Q: What does r2SCAN meta-GGA give for Pt2SeS (#115)?
A: The hole effective mass mh* in the (001) plane is 0.73 m_0 and the c-axis hole effective mass is 1.5 m_0.

Task: estimate the r2SCAN meta-GGA result for Rh2SrO6 (#162).
Answer: hole effective mass mh* in the (001) plane 2.9 m_0 and c-axis hole effective mass 4.0 m_0

Task: estimate the r2SCAN+rVV10 result for XeF4 (#14).
Answer: c-axis hole effective mass 1.8 m_0, b-axis hole mass mh,b 2.9 m_0 and hole effective mass perpendicular to the bc plane 14 m_0

Task: estimate the r2SCAN meta-GGA result for Sn2OsNiNb2 (#122).
Answer: hole effective mass mh* in the (001) plane 0.44 m_0 and c-axis hole effective mass 0.57 m_0

Q: What does r2SCAN+U give for NiZnSr3O6 (#167)?
A: The hole effective mass mh* in the (001) plane is 6.2 m_0 and the c-axis hole effective mass is 1.4 m_0.

Q: What does r2SCAN+U give for Cu2NiV3P6O24 (#1)?
A: The effective mass of holes at an angle of 3° to [111] is 26 m_0.

Q: What does r2SCAN meta-GGA give for CsNaMgO2 (C2/c)?
A: The b-axis hole mass mh,b is 3.0 m_0, the hole mass 6° off the a-axis is 3.5 m_0 and the effective mass of holes at 6° to the ab-plane normal is 25 m_0.

Task: estimate the r2SCAN+U result for Tl2BaFe3F12 (C2/m).
Answer: effective mass of holes at 21° to the ab-plane normal 12 m_0 and b-axis hole mass mh,b 38 m_0